DFT results

Q: What does LDA give for ordered SrS0.5Se0.5 in R-3m, rhombohedral?
A: The volume per atom is 27.3 Å³ per atom.

Q: What does LDA give for ω-Zr (remark: without LO-TO splitting)?
A: The ω_max(Γ) is 153 1/cm.

Task: estimate the LDA result for CsCu3O2 in P-3m1.
Answer: calculated energy gap 1.41 eV

Task: estimate the DSH result for BiCaO2I in I4mm, tetragonal.
Answer: calculated energy gap 3.34 eV

Task: estimate the r²SCAN+D3(BJ) result for SiTe2 in P21/c.
Answer: lowest optical-branch frequency at the BZ center (negative for an imaginary mode) 41.90 1/cm

Q: What does vdW-DF3-opt1 give for Ru3Ti5 in P4/mmm, tetragonal?
A: The average DOS within approximately ±0.2 eV of the Fermi level is 0.694 states/eV per atom.

Task: estimate the HSE06 result for Ba2Pt3 in R-3m.
Answer: volume per atom 28.5 Å³ per atom

Task: estimate the HSE06 result for geikielite (MgTiO3) in R-3 (-3.6% uniaxial strain along [1-100]).
Answer: calculated lowest direct bandgap 5.319 eV, strain energy 11.88 meV per atom and stress along the uniaxial loading direction (positive for tension) -10.42 GPa
Experiment gives unstrained MgTiO3 (geikielite, R-3) a band gap of 3.7 eV.

Q: What does PBEsol give for BaAu2AgZn2 in P-3m1?
A: The ab-plane ρ × λ is 14.22 10⁻¹⁶ Ω m², the ρ0λ along c is 40.36 10⁻¹⁶ Ω m², the polycrystalline Poisson's ratio ν (Hill average) is 0.328, the polycrystalline P-wave velocity is 3.255 km/s, the polycrystalline transverse sound velocity is 1.646 km/s and the Debye temperature from elastic constants is 198.1 K.

Q: What does r²SCAN+SOC give for KNdSe2 in R-3m?
A: The calculated energy gap is 0.95 eV.

Task: estimate the AM05 result for MgSe2 in I4/mcm.
Answer: average DOS within approximately ±0.2 eV of the Fermi level 0.093 states/eV per atom

Task: estimate the r²SCAN+D4 result for GaTlO2Cl2 in C2/c, monoclinic (remark: doubtful).
Answer: harmonic average of the effective mass of holes over crystal directions 1.882 m0

Q: What does PBEsol on HSE06 bands + SOC give for GaBP2 in R3m, rhombohedral ([1-100] axis strained uniaxially by -1.5%) (remark: doubtful)?
A: The mean hole mobility transverse to the applied stress at room temperature is 476.7 cm2/V·s.

Q: What does PET-MAD-S 1.6 (machine-learned potential) give for SnGe9Si2 in P3m1, trigonal?
A: The formation enthalpy is 0.05 eV per atom.

Task: estimate the r2SCAN result for AgNa2Cl3 in Immm, orthorhombic.
Answer: electron effective mass m* 0.40 m0

Q: What does PET-OMat-S (machine-learned potential) give for GeSi2 in Imma (at 4 GPa)?
A: The mean κ_lat (T = 300 K) is 48.47 W/m·K and the average lattice thermal conductivity of the isotopically pure crystal at room temperature is 54.04 W/m·K.

Task: estimate the PBEsol+D3(BJ) result for SnCdF6 in P312, trigonal.
Answer: calculated energy gap 3.80 eV

Task: estimate the r2SCAN result for Hg4Mg2Se3S3 in P1, triclinic.
Answer: electron effective mass m* 0.09 m0

Q: What does HLE16 give for BaSe3 in P4/mbm, tetragonal?
A: The electron effective mass m* is 0.52 m0.

Task: estimate the HSE06 result for CsBrF2 in Pnnm, orthorhombic (under biaxial strain of +1.5% in the (010) plane).
Answer: calculated lowest direct bandgap 5.276 eV

Q: What does mTASK give for RaPbTeO6 in P312 (remark: doubtful)?
A: The harmonic average of the effective mass of holes over crystal directions is 2.736 m0.

Task: estimate the PET-MAD-S 1.6 (machine-learned potential) result for Cd3ZnSe4 in P-4m2.
Answer: formation enthalpy -0.78 eV per atom

Q: What does PBEsol give for Ta2HfC3 in P-3m1, trigonal?
A: The lowest optical-branch frequency at the BZ center (negative for an imaginary mode) is 83.42 1/cm.

Task: estimate the r2SCAN result for AlGa3La in I4mm, tetragonal.
Answer: lowest optical-branch frequency at the BZ center (negative for an imaginary mode) 68.22 1/cm

Q: What does MGGAC give for GaAl5N5P in P3m1 (+1% biaxial strain in the (0001) plane)?
A: The average DOS within approximately ±0.4 eV of the Fermi level is 0.055 states/eV per atom.

Task: estimate the PBEsol result for ZnHgBeSe3 in Imm2, orthorhombic.
Answer: polycrystalline transverse sound velocity 2.044 km/s and Debye temperature from elastic constants 242.1 K

Q: What does HSE06+D3 give for TeBr3 in Cm, monoclinic (P = 1.5 GPa)?
A: The lattice constant a is 6.650 Å, the b lattice parameter is 11.53 Å, the c-axis length is 7.008 Å, the theoretical density is 4.790 g cm⁻³, the avg. NN distance rNN is 2.612 Å and the shortest bond length from Br to its first coordination sphere is 2.538 Å.

Q: What does r²SCAN+rVV10 give for NiAlGa in Amm2 (on the lattice of NiZnGa)?
A: The average DOS within approximately ±0.2 eV of the Fermi level is 0.349 states/eV per atom.

Task: estimate the HSE06 result for AlO in Imm2, orthorhombic (fixed GaO cell).
Answer: calculated energy gap 3.35 eV

Task: estimate the HSEsol result for InGa2AlAs4 in P3m1.
Answer: calculated lowest direct bandgap 0.985 eV

Task: estimate the HISS result for Cu2Ni3La in P6/mmm, hexagonal.
Answer: volume per atom 14.6 Å³ per atom

Task: estimate the PBEsol result for TiCu2Sr2Se5 in C2/m, monoclinic (remark: without LO-TO splitting).
Answer: ω_max(Γ) 229 1/cm